Calculated properties

[transition-state theory on rev-vdW-DF2//r2SCAN+rVV10] methylated amorphous SiO2 with 2.8 Si-CH3/nm² and 1.4 OH/nm² (model of SiOCH), reaction Ru(tmm)(CO)3 → Ru(tmm)(CO)2* + CO (Ru(tmm)(CO)3 = tricarbonyl(trimethylenemethane)ruthenium) at a full inhibitor layer of (dimethylamino)dimethyl(3,3,3-trifluoropropyl)silane (bound by SiMe2(C2H4CF3)(NMe2) + H* → SiC5H10F3* + C2H7N; 0.7 per nm²), surface cell area 1.45 nm², p = 10 Pa (remark: not checked against measurements; one patch of a glass that a learned potential made; the slab may have a lower form; with estimated vibrations): Arrhenius activation energy of the reaction from the adsorbed state (250 °C) = 1.95 eV, log10 of the rate constant of the reaction from the adsorbed state in s⁻¹ (250 °C) = -5.7, log10 of the reverse rate constant in s⁻¹ (250 °C) = 12.7, log10 of the reaction probability per collision (250 °C) = -19.4
[transition-state theory on optB88-vdW//r2SCAN+rVV10] amorphous Si3N4 with 4.3 NH2 and 4.3 NH per nm², reaction [C11H19O2]* + Mo(CO)6 → [C11H19O2]Mo(CO)5* + CO at a full inhibitor layer of 2,2,6,6-tetramethyl-3,5-heptanedione (enol) (bound by Hthd + NH2* → C11H19O2* + NH3; 1.7 per nm²), 1.16 nm² cell, gas at 10 Pa (remark: not checked against measurements; its edge-sharing tetrahedra may be unusually reactive; one patch of a glass that a learned potential made; the slab has a lower form; with estimated vibrations): Arrhenius activation energy of the reaction from the adsorbed state (250 °C) = 1.99 eV, log10 of the rate constant of the reaction from the adsorbed state in s⁻¹ (250 °C) = -6.9, log10 of the reverse rate constant in s⁻¹ (250 °C) = 9.3, log10 of the reaction probability per collision (250 °C) = -18.7
[transition-state theory on ωB97M-V//r2SCAN+rVV10] amorphous Al2O3 with 7.2 OH per 100 Å² of surface, reaction C3H9OSi* + H2 → C3H10OSi + H* at a full inhibitor layer of chlorotrimethylsilane (bound by SiMe3Cl + H* → SiC3H9* + HCl; 2.7 per nm²), surface cell area 1.11 nm², p = 10 Pa (remark: r2SCAN+rVV10 missed its lab check on layers' densities and losses; one patch of a glass that a learned potential made; the slab has a lower form): Arrhenius activation energy of the reaction from the adsorbed state (250 °C) = 1.79 eV, log10 of the rate constant of the reaction from the adsorbed state in s⁻¹ (250 °C) = -5.8, log10 of the reaction probability per collision (250 °C) = -20.3
[transition-state theory on r2SCAN+rVV10] clean (0001) surface of ruthenium, reaction [C6H13S]* + HfCl4 → Cl* + [C6H13S]HfCl3 at a full inhibitor layer of hexanethiol (bound by HexSH → C6H13S* + ½ H2; 5.7 per nm²), surface cell area 1.57 nm², p = 10 Pa (remark: not checked against measurements; from a constrained structure, not a true saddle; the top may be a constrained point on the way into the layer; with estimated vibrations): Arrhenius activation energy of the reaction from the adsorbed state (250 °C) = 2.53 eV, log10 of the prefactor of the reaction from the adsorbed state in s⁻¹ (250 °C) = 12.1, log10 of the rate constant of the reaction from the adsorbed state in s⁻¹ (250 °C) = -12.4, log10 of the reaction probability per collision (250 °C) = -27.1
[transition-state theory on r2SCAN+rVV10] bare W(110), reaction NMe3 → C3H8N* + H* (by C-H scission; NMe3 = trimethylamine), 1.13 nm² cell, gas at 10 Pa (remark: this method missed its lab check on sticking probabilities): Arrhenius activation energy of the reaction from the adsorbed state (250 °C) = 0.42 eV, log10 of the prefactor of the reaction from the adsorbed state in s⁻¹ (250 °C) = 12.5, log10 of the rate constant of the reaction from the adsorbed state in s⁻¹ (250 °C) = 8.4, log10 of the reverse rate constant in s⁻¹ (250 °C) = -2.3, log10 of the reaction probability per collision (250 °C) = 0.0